Calculated properties

ZnPd2Cu (Fm-3m); CHGNet 0.3.0 (machine-learned potential) (remark: without LO-TO splitting); ω_max(Γ): 145 cm^-1